First-principles data

Formula  Space group  Case  Theory  Remark  Result
AlIrTa  P$\bar{6}$2m  Ta$_\text{Al}^{×}$ center, 27-atom supercell, elemental reference states  PBEsol  -  formation energy 1.54 eV
(100) Ni$_{3}$Pt$_{2}$Co$_{2}$ surface  C2/m  thickness t = 12.0 Å  HSE12s  -  mean density of states in a window of roughly ±0.2 eV centred on E$_{F}$ 0.261 states/eV per atom; spin polarization around the Fermi energy -21.05 %
(11$\bar{2}$0) CoRh$_{4}$ surface  R$\bar{3}$m  thickness t = 4.0 Å  PBEsol  doubtful  net spin moment 0.38 Bohr magnetons per atom
Al6P3As2Sb  Cm  Hg substituting for Al (site 4 of 6), 1 in 36  PBEsol  doubtful  total spin moment m$_{s}$ of the cell 0.234 μB; maximum site-projected spin moment 0.024 μB